When the Al-P pair (Al on Cu's site and P on Cu's site) in Cu (Fm-3m) (108-site supercell, 4.40 Å apart, on lattice sites 4.37 Å apart, sharing 2 host neighbours) is calculated with r2SCAN meta-GGA, the shortest P-Cu distance is 2.51 Å and the displacement of P off the lattice site is 0.02 Å.